Computed values

Task: estimate the PET-OMat-S (machine-learned potential) result for ordered InP0.5Sb0.5 (P-3m1).
Answer: elastic stiffness constant C44 23.38 GPa, Poisson's ratio from the Hill-averaged bulk and shear moduli 0.380, longitudinal sound velocity v_l (polycrystalline) 3.274 km/s, v_t (polycrystal) 1.442 km/s and θ_D from elastic constants 165.7 K

Task: estimate the MACE-MPA-0 (machine-learned potential) result for neutral antisite Ta on the Al sublattice (Ta_Al) (next to 6 Al and 6 Ta) in TiTaAlC (P-6m2) (pure-element reservoirs, 32-atom supercell).
Answer: energy of formation 1.01 eV

Task: estimate the DFT-HSE06 result for Br substituting for Cl (2-fold site) in H8CdCuO4Cl4 (P-1) (1 in 12).
Answer: calculated occupied-unoccupied gap 3.136 eV, net magnetic moment of the simulation cell (spin only) 3 μB and maximum spin magnetic moment on a single atom 0.714 μB

Q: What does PET-OMat-S (machine-learned potential) give for Ni8Si7Ge (R3)?
A: The E_f is -0.36 eV atom⁻¹.

Task: estimate the MS1 result for the (110) surface plane of Ag5Ga4 (I4/mmm) (thickness t = 14.0 Å) (remark: doubtful).
Answer: N(E) within ~0.2 eV of E_F 0.295 states/eV per atom

Q: What does DFT (LDA) give for a neutral Fe vacancy in FeAl2 (Fd-3m) (24-atom cell)?
A: The N(E) within ~0.4 eV of E_F is 0.700 states/eV per atom, the spin polarization near the Fermi level is -7.05 %, the net magnetic moment of the simulation cell (spin only) is 1.689 μB and the maximum spin magnetic moment on a single atom is 1.002 μB.

Task: estimate the vdW-DF2 result for InNbO4 (P2/c).
Answer: calculated widest DOS gap near the Fermi level E_F 3.152 eV and calculated occupied-unoccupied gap 3.152 eV

Q: What does DFT-r2SCAN give for Ba5Ta2Nb2O15 (P3m1)?
A: The average electron effective mass is 1.03 m_0.